TM predicts that AgBSe2 (space group C2/m) has a density of states N(E) averaged over approximately EF ± 0.2 eV of 0.305 states/eV per atom.
LDA predicts that LaInZnSn (space group Pmmm) has an E_f of -0.5 eV/atom.
GGA-PBEsol gives rubidium selenide (space group Fdd2, #43) (on the lattice of Cs2Se) (remark: without LO-TO splitting) a highest optical phonon frequency at Γ of 98 cm⁻¹.
GGA-PBEsol gives InGaAs2O8 (space group Immm) an atomic volume of 10 Å3/atom.
r²SCAN gives CdWN₂ (space group P6₃/mmc, #194) an atomic volume of 11 Å3/atom.
vdW-DF gives LaIr2Al2 (space group I4/mmm) (remark: doubtful: it includes the strain energy of another functional's geometry) an E_f of -0.9 eV/atom.
mBEEF gives TmBi₂S₄Br (space group P4/mmm, #123) a magnetic moment of 0.2 Bohr magnetons per atom.
r2SCAN+SOC gives PdPtH₆ (space group R-3, #148) an atomic volume of 9 Å3/atom.
HSE gives MgCdZn₂S₄ (space group Cm, #8) (+2.4% biaxial strain in the (001) plane, other dimensions held) a calculated direct band gap of 2.915 eV.
optB88-vdW predicts that ZrMoN (space group P4/nmm, #129) has an atomic volume of 14 Å3/atom.
optB88-vdW predicts that Sc₂ZnAl₃ (space group Pmm2, #25) (remark: doubtful: it includes the strain energy of another functional's geometry) has an E_f of -0.5 eV/atom.
r²SCAN gives alpha-tantalum metal (+4.5% shear strain between [110] and [001]) a dimensionless electron–phonon coupling λel-ph of 1.113 and a conduction-electron mean free path at room temperature of 3.125 nm. In experiments on unstrained Ta (Im-3m), the electron–phonon coupling constant is 0.69 (empirical, from tunnelling or Tc measurements).